DFT results

compound, case, method, result
Si3N4 (silicon nitride), "recoil event initiated on the nitrogen sublattice, β-Si3N4 structure, off the threefold axes, bonded to 3 Si, 182-atom cell at 0 K, kicked along [-0.5 1 -0.5 -0.02], 62° from pointing at a bonded neighbour, on a line that passes 0.0 Å from the N atom 4.8 Å ahead, one trajectory after a recoil of 29.7 eV", r²SCAN molecular dynamics, "number of surviving N vacancies 1; number of surviving Si vacancies 0.00; residual misplaced atom count (interstitial, shifted or anti-site) 2; like-atom replacement count 0.00; final displacement of the primary knock-on atom 2.5 Å"
Si2N2O (disilicon dinitride oxide), "recoil event initiated on the oxygen sublattice, sinoite structure, axes c < b < a, bonded to 2 Si, 200-atom cell at 0 K, kicked about 3° off the line of one of its bonds, away from that neighbour, 29° from pointing at a bonded neighbour, 99° from the c axis, on a line that passes 0.5 Å from the N atom 2.7 Å ahead, one trajectory after a recoil of 20.6 eV", r²SCAN molecular dynamics, "number of surviving N vacancies 0.00; number of surviving O vacancies 1; number of surviving Si vacancies 0.00; residual misplaced atom count (interstitial, shifted or anti-site) 2; like-atom replacement count 0.00; final displacement of the primary knock-on atom 2.9 Å"